DFT results

Q: What does GGA-PBE give for a neutral germanium interstitial ($\mathrm{Ge_{i}}$) in Ca$_2$Ge (space group I4/mmm) (24-atom supercell at +1.5% (001) epitaxial strain)?
A: The largest shift of a host atom is 0.058 Å.